[HSE06 on r2SCAN+rVV10 geometries] 4-layer MoS2 with AbA BaB AcA CaC stacking, sites labeled bottom to top, uppercase for anions and lowercase for cations (remark: not checked against measurements): projected weight of the lowest-energy conduction band state on layer 1 from the bottom = 0.00 %, projected weight of the lowest-energy conduction band state on layer 2 from the bottom = 100 %, projected weight of the lowest-energy conduction band state on layer 3 from the bottom = 0.00 %, projected weight of the lowest-energy conduction band state on layer 4 from the bottom = 0.00 %
[r2SCAN+rVV10] few-layer WSe2 (N = 4, stacking order AbA BcB CbC BaB), sites labeled bottom to top, uppercase for anions and lowercase for cations (remark: not checked against measurements): projected weight of the lowest-energy conduction band state on layer 1 from the bottom = 19 %, projected weight of the lowest-energy conduction band state on layer 2 from the bottom = 38 %, projected weight of the lowest-energy conduction band state on layer 3 from the bottom = 35 %, projected weight of the lowest-energy conduction band state on layer 4 from the bottom = 9 %
[rev-vdW-DF2 with spin-orbit coupling] few-layer MoSe2 (N = 4, stacking order AbA BcB CbC BaB), sites labeled bottom to top, uppercase for anions and lowercase for cations (remark: not checked against measurements): projected weight of the lowest-energy conduction band state on layer 1 from the bottom = 22 %, projected weight of the lowest-energy conduction band state on layer 2 from the bottom = 40 %, projected weight of the lowest-energy conduction band state on layer 3 from the bottom = 30 %, projected weight of the lowest-energy conduction band state on layer 4 from the bottom = 8 %
[HSE06 on r2SCAN+rVV10 geometries] 4-layer stack of InSe in AbbA BccB AbbA BccB stacking, sites labeled bottom to top, uppercase for anions and lowercase for cations (remark: not checked against measurements): projected weight of the lowest-energy conduction band state on layer 1 from the bottom = 19 %, projected weight of the lowest-energy conduction band state on layer 2 from the bottom = 32 %, projected weight of the lowest-energy conduction band state on layer 3 from the bottom = 30 %, projected weight of the lowest-energy conduction band state on layer 4 from the bottom = 19 %
[HSE06 on r2SCAN+rVV10 geometries] vertical stack of 4 WS2 monolayers arranged as AbA CaC AbA BaB, sites labeled bottom to top, uppercase for anions and lowercase for cations (remark: not checked against measurements): projected weight of the lowest-energy conduction band state on layer 1 from the bottom = 0.00 %, projected weight of the lowest-energy conduction band state on layer 2 from the bottom = 100 %, projected weight of the lowest-energy conduction band state on layer 3 from the bottom = 0.00 %, projected weight of the lowest-energy conduction band state on layer 4 from the bottom = 0.00 %
[HSE06 on r2SCAN+rVV10 geometries] 4-layer stack of GaSe in AbbA BccB CaaC AbbA stacking, sites labeled bottom to top, uppercase for anions and lowercase for cations (remark: not checked against measurements): projected weight of the lowest-energy conduction band state on layer 1 from the bottom = 22 %, projected weight of the lowest-energy conduction band state on layer 2 from the bottom = 33 %, projected weight of the lowest-energy conduction band state on layer 3 from the bottom = 29 %, projected weight of the lowest-energy conduction band state on layer 4 from the bottom = 16 %
[r2SCAN+rVV10] 4-layer stack of BN in Ab Ca Ab Bc stacking, sites labeled bottom to top, uppercase for anions and lowercase for cations (remark: not checked against measurements): projected weight of the lowest-energy conduction band state on layer 1 from the bottom = 6 %, projected weight of the lowest-energy conduction band state on layer 2 from the bottom = 21 %, projected weight of the lowest-energy conduction band state on layer 3 from the bottom = 40 %, projected weight of the lowest-energy conduction band state on layer 4 from the bottom = 33 %
[r2SCAN+rVV10] a 4-layer stack of H-MoTe2 in AbA BcB CaC AbA stacking, sites lettered from the bottom, anions in capitals (remark: not checked against measurements): projected weight of the lowest-energy conduction band state on layer 1 from the bottom = 32 %, projected weight of the lowest-energy conduction band state on layer 2 from the bottom = 42 %, projected weight of the lowest-energy conduction band state on layer 3 from the bottom = 21 %, projected weight of the lowest-energy conduction band state on layer 4 from the bottom = 5 %